GGA-PBEsol run on diamond-cubic Ge (Fd-3m), (111) surface, 9.9 Å film, hydrogen-capped finished: centre-to-centre vertical distance between the film's highest and lowest atoms other than hydrogen = 7.279 Å, d_min (non-H atoms only) = 2.449 Å
GGA-PBEsol run on zinc-blende Si0.5Ge0.5(110) surface (F-43m), 7.8 Å film, hydrogen-capped finished: centre-to-centre vertical distance between the film's highest and lowest atoms other than hydrogen = 5.841 Å, d_min (non-H atoms only) = 2.390 Å
GGA-PBEsol run on hexagonal diamond silicon(0001) surface, 15.8 Å film, hydrogen-capped finished: centre-to-centre vertical distance between the film's highest and lowest atoms other than hydrogen = 13.39 Å, d_min (non-H atoms only) = 2.340 Å